Computed values

According to HSE06 on r2SCAN geometries, a Ga atom (bonded to 4 O; to 5 O without the defect; 3.71 Å from the defect) at an O vacancy holding two H (charge 0; as two H on metals; the missing O was bonded to 3 In and 1 Ga; nearest metals Ga at 1.9 Å, In at 2.3 Å, In at 2.4 Å, In at 2.8 Å and In at 3.6 Å) in low-density amorphous structure of InGaZnO<sub>4</sub> at 5.53 grams per cubic centimetre (remark: such values missed their lab check; a learned potential made the glass; includes a lasting rearrangement of the glass) has a ⁷¹Ga quadrupole coupling constant (C_Q) of 14.9 MHz.